Simulation summary

| formula | space group | method | remark | alloy formation enthalpy from the Imm2 parent compounds La₂ZnCdSi₂ and La₂CdHgSi₂ [meV atom⁻¹] |
|---|---|---|---|---|
| ordered LaZn₀.₂₅Cd₀.₅Hg₀.₂₅Si | C2, no. 5 | WC | doubtful: it includes the strain energy of another functional's geometry | -0.728 |